DFT results

With GGA-PBE, we obtain for the ThCr2Si2-type ScCo2Si2 (100) surface (7.5 Å film) an average DOS within approximately ±0.2 eV of the Fermi level of 0.681 states/eV per atom.

Calculations on the Al (311) surface (8.5 Å film) with LDA yield an average DOS within approximately ±0.2 eV of the Fermi level of 0.445 states/eV per atom.

With GGA-PBEsol, we obtain for IrPtGeSi (P2_1/m) an average DOS within approximately ±0.2 eV of the Fermi level of 0.152 states/eV per atom.

With GGA-PBE, we obtain for the (010) surface of Pt2GeSi (P21/m) (7.3 Å film) an average DOS within approximately ±0.2 eV of the Fermi level of 0.386 states/eV per atom.

With LDA, we obtain for the (100) surface of CoNiSi4 (Pmmn) (3.8 Å film) an average DOS within approximately ±0.2 eV of the Fermi level of 0.440 states/eV per atom.

Calculations on L12 TiZn3 (Pm-3m) with LDA yield an average DOS within approximately ±0.2 eV of the Fermi level of 0.771 states/eV per atom and a mean Fermi velocity ⟨vF⟩ of 3.631 10⁵ m/s.

Calculations on the TiTaSi4 (010) surface (Amm2) (5.3 Å film) with r2SCAN+SOC yield an average DOS within approximately ±0.2 eV of the Fermi level of 0.584 states/eV per atom.

With LDA, we obtain for the Hf3Si2 (100) surface (P4/mbm) (3.5 Å film) an average DOS within approximately ±0.2 eV of the Fermi level of 1.302 states/eV per atom.

With r²SCAN, we obtain for the In2GaTe3 (100) surface (Immm) (4.3 Å film) an average DOS within approximately ±0.2 eV of the Fermi level of 0.507 states/eV per atom.

With r²SCAN, we obtain for 1T-TaS2 an average DOS within approximately ±0.2 eV of the Fermi level of 0.510 states/eV per atom and a mean Fermi velocity ⟨vF⟩ of 5.256 10⁵ m/s.

Calculations on a nanosheet of NiSePS2 (C2) (2 layers) with PBE+D3(BJ) yield an average DOS within approximately ±0.2 eV of the Fermi level of 0.401 states/eV per atom, a spin polarization near the Fermi level of -1.25 % and a maximum atom-resolved spin moment of 1.138 Bohr magnetons.

Calculations on B2NAs (Cm) with GGA-PBE yield an average DOS within approximately ±0.2 eV of the Fermi level of 0.203 states/eV per atom and a mean Fermi velocity ⟨vF⟩ of 4.962 10⁵ m/s.

Calculations on the TaNbN2 (11-20) surface (P-6m2) (8.9 Å film) with GGA-PBE yield an average DOS within approximately ±0.2 eV of the Fermi level of 0.548 states/eV per atom.

Calculations on the Ti2CrN3 (010) surface (Immm) (8.3 Å film) with optB86b-vdW yield an average DOS within approximately ±0.2 eV of the Fermi level of 0.393 states/eV per atom, a spin polarization near the Fermi level of -22.45 % and a maximum atom-resolved spin moment of 2.585 Bohr magnetons.

With GGA-PBE, we obtain for AgAl6 (C2/m) an average DOS within approximately ±0.2 eV of the Fermi level of 0.374 states/eV per atom.

With GGA-PBEsol, we obtain for a nanosheet of TaWTe4 (Cm) (2 layers) an average DOS within approximately ±0.2 eV of the Fermi level of 0.536 states/eV per atom.

With r²SCAN, we obtain for the TiTaAlC (11-20) surface (P-3m1) (4.6 Å film) an average DOS within approximately ±0.2 eV of the Fermi level of 0.575 states/eV per atom.

With r²SCAN, we obtain for the ZrTi2N3 (010) surface (Immm) (4.4 Å film) an average DOS within approximately ±0.2 eV of the Fermi level of 0.509 states/eV per atom.

Calculations on the EuGe2-type BaSi2 (11-20) surface (8.2 Å film) with LDA yield an average DOS within approximately ±0.2 eV of the Fermi level of 0.401 states/eV per atom.

With GGA-PBE, we obtain for the (001) surface of rock-salt LaSe (Fm-3m) (18.3 Å film) an average DOS within approximately ±0.2 eV of the Fermi level of 0.629 states/eV per atom.

Calculations on a slab cut parallel to the (001) plane of NiCu6 (about 8 Å thick ({311} on the underlying cubic axes)) with optB86b-vdW yield an average DOS within approximately ±0.2 eV of the Fermi level of 0.425 states/eV per atom.

With GGA-PBEsol, we obtain for the Al2Cu (001) surface (C2/m) (4.5 Å film) an average DOS within approximately ±0.2 eV of the Fermi level of 0.437 states/eV per atom.

With GGA-PBEsol, we obtain for the CaF2-type CoSi2 (110) surface (9.4 Å film) an average DOS within approximately ±0.2 eV of the Fermi level of 0.556 states/eV per atom.

With r²SCAN, we obtain for a slab cut parallel to the (100) plane of ThNi (about 14 Å thick, with Zr for the outermost Th) an average DOS within approximately ±0.2 eV of the Fermi level of 0.933 states/eV per atom.

In experiments on Fe0.6Ni0.4 (alloy, Fm-3m), the ordered moment is 2.44 μB (polycrystal, for Fe, 298 K, disordered, neutron scattering). With GGA-PBEsol, we obtain for Fe3Ni2 (C2/m) an average DOS within approximately ±0.2 eV of the Fermi level of 1.115 states/eV per atom and a maximum atom-resolved spin moment of 2.497 Bohr magnetons.

Calculations on the (110) surface of ZrTiSi4 (F222) (8.6 Å film) with GGA-PBE yield an average DOS within approximately ±0.2 eV of the Fermi level of 0.643 states/eV per atom.

Calculations on the Hf5Zr (11-20) surface (P-6m2) (9.5 Å film) with r²SCAN (remark: doubtful) yield an average DOS within approximately ±0.2 eV of the Fermi level of 0.558 states/eV per atom.

Calculations on the PtPdGe2 (010) surface (Pmc2_1) (6.2 Å film) with GGA-PBEsol yield an average DOS within approximately ±0.2 eV of the Fermi level of 0.486 states/eV per atom.

With GGA-PBE, we obtain for the (111) surface of L12 PdAu3 (Pm-3m) (4.7 Å film) (remark: doubtful) an average DOS within approximately ±0.2 eV of the Fermi level of 0.591 states/eV per atom.

With LDA, we obtain for the LuCoTeSe (11-20) surface (P3m1) (3.7 Å film) an average DOS within approximately ±0.2 eV of the Fermi level of 1.069 states/eV per atom.

Calculations on PtPb4 (Ccce) with GGA-PBEsol yield an average DOS within approximately ±0.2 eV of the Fermi level of 0.402 states/eV per atom, a GH of 14.09 GPa and a polycrystalline Young's modulus (Hill) of 38.87 GPa.

Calculations on the (111) surface of Cu (Fm-3m) (12.4 Å film) with r²SCAN yield an average DOS within approximately ±0.2 eV of the Fermi level of 0.296 states/eV per atom.